Calculated properties

With PBEsol ΔSCF on r2SCAN+rVV10 geometries, we obtain for a surface Hf atom (bonded to 6 O and H; 1.0 Å below the adsorbate-free surface's top heavy atom) beside reacted SiHMe3 (split into C3H9Si (on Hf and O) and H (on Hf)) on pristine monoclinic HfO2(001) (0.95 nm⁻² coverage) (remark: its lab check passed, but had no case like this; the surface is metastable, as it has a lower form; its calibration, in a metal, may not carry over; other products may be lower; less sure for a transition metal in a compound) a Hf 4f7/2 core-level binding energy (CLBE, from the surface's pre-adsorption vacuum level, aligned to one measured peak) of 21.52 eV.